formula & symmetry & system & theory & remark & result \\
\hline
CaCuScTe$_3$ & #11 & - & HSE06+SOC & - & undoped conductivity over relaxation time (300 K) 2.4e-06 ×10¹⁸ per Ω m s \\
YW2Fe10 & Immm & - & r2SCAN+SOC & - & magnetic anisotropy constant 0.65 MJ/m³; magnetic anisotropy energy 0.072 meV per magnetic atom; magnetic anisotropy field 1.1 T; magnetic hardness parameter 0.59; bound on the energy product 462 kJ/m³ \\
HfAgAu$_2$ & #59 & 197Au Mössbauer spectroscopy & DFT-r2SCAN & - & quadrupole splitting (Au) 0.81 mm/s; field gradient Vzz (Au) 7.64 ×10²¹ V/m²; field gradient's asymmetry (Au) 0.16 \\
disodium oxalate (Na$_2$C$_2$O$_4$) & #14 & 300 K & DFT-r2SCAN & - & lattice thermal conductivity 2.2 W/(m K); isotopically pure lattice thermal conductivity 2.2 W/(m K); lattice thermal conductivity in 100 nm grains 1.9 W/(m K); lattice thermal diffusivity 0.93 mm²/s; heat capacity weighted anharmonic linewidth percent of frequency 3.9 \\
Cs$_4$AuH$_2$Cl & #10 & - & r2SCAN+rVV10 & - & field gradient Vzz (Au) 2.01 ×10²¹ V/m²; field gradient's asymmetry (Au) 0.48; quadrupole coupling size (Au) 26.6 MHz; highest NQR line (Au) 13.8 MHz \\
Mg$_6$PdO$_8$ & #225 & positive charge carriers (holes) & HSE06+SOC & The holes are so heavy that they may hop rather than move in bands, which the calculation assumes & highest power factor over relaxation time (300 K) 12 ×10¹⁰ W/(m K² s); highest power factor over relaxation time (600 K) 18 ×10¹⁰ W/(m K² s); highest power factor over relaxation time (900 K) 24 ×10¹⁰ W/(m K² s) \\
Ba$_6$Au$_2$N & #14 & - & DFT-r2SCAN & - & field gradient Vzz (Au) 14.8 ×10²¹ V/m²; field gradient's asymmetry (Au) 0.62; quadrupole coupling size (Au) 196 MHz; highest NQR line (Au) 104 MHz \\
Y6AuIn5 & Cmmm & 197Au Mössbauer spectrum & DFT-r2SCAN & - & quadrupole splitting (Au) 0.25 mm/s; field gradient Vzz (Au) 2.12 ×10²¹ V/m²; field gradient's asymmetry (Au) 0.91 \\
SrCaTiO$_4$ & #107 & - & DFT-r2SCAN & - & electron polaron mass 2.0 m_e; hole polaron mass 5.5 m_e \\
ordered Hf$_{0.25}$Zr$_{0.75}$O$_2$ & #1 & manganese replacing hafnium & r2SCAN with HSE06 band edges & - & zero phonon line (hole capture at charge -2) 3.08 eV \\
Mg$_2$InVO$_6$ & #146 & - & DFT-r2SCAN & - & hole polaron mass 4.4 m_e \\
sodium arsenide (Na$_3$As) & #194 & - & r2SCAN+SOC & The undoped crystal's own electrons and holes change the coefficient by 10 μV/K or more up to 10¹⁸ per cm³ at 600 K and up to 10¹⁹ at 900 K, and the second set's often at heavier doping and lower temperature too. Those values, of which some even have their sign reversed, hang on the gap, and on giving electrons and holes the same relaxation time. r2SCAN usually makes a gap too narrow. HSE06 gives these bands a gap of 0.66 eV & undoped conductivity over relaxation time (300 K) 1.3e-05 ×10¹⁸ per Ω m s \\